Formula & Symmetry & Functional & Formation energy [eV per atom] \\
\hline
Sr₂Pd₃CuGe₄ (strontium palladium copper germanide) & P4̄m2 & r²SCAN & -0.61 \\
intermetallic La₄ScZn & P4/mmm & r²SCAN & -0.08 \\